First-principles data

Formula	Symmetry	Case	Method	Remark	Theoretical band gap [eV]
S3SeTiZr	P3m1, trigonal	+1% [11-20] uniaxial strain	rev-vdW-DF2	-	0.00
iron pyrite (FeS2)	-	-	HSEsol	-	1.80
SiSn	Cm	-	HSE06+D3(BJ)	doubtful: the step to a band edge, which was taken from another method's bands, may not hold here	0.00
Cs2Pt	P6_3/mmc, hexagonal	-	DFT-LDA	-	1.79
HfS4Sn	P-3m1, trigonal	with the lattice vectors of SnPtS4	GW (G0W0@PBEsol)	-	0.97
Cs2I9NaPb3	P-3m1, trigonal	-	hybrid DFT (HSE06)	-	2.01
MnNbSi2	P21	+0.8% uniaxial strain along [010]	DFT (PBEsol)	-	0.00
CdO2Zn	P3m1, trigonal	+4.5% [0001]/[1-100] shear strain	PBE0	-	1.95